Computed values

Formula, Symmetry, Theory, Remark, Energy relative to the composition-weighted average of AgSbF6 and AgSbH6 in their Fm-3m forms [meV atom⁻¹]
AgSbHF5, No. 107, SevenNet-0 (machine-learned potential), doubtful: the cell and its end members may not have kept one structure, 21.13
AgSbH5F, No. 107, PBEsol, doubtful: the cell and its end members may not have kept one structure, -1.121